Computed values

| formula | symmetry | method | C33 [GPa] | C44 [GPa] | Poisson's ratio from the Hill-averaged bulk and shear moduli | empirically estimated Vickers hardness [GPa] | longitudinal wave speed c_L in a polycrystal [km/s] | polycrystalline shear wave velocity [km/s] |
|---|---|---|---|---|---|---|---|---|
| InGa2PAs2 | P3m1, no. 156 | r²SCAN | 147.3 | 36.49 | 0.253 | 6.178 | 4.942 | 2.841 |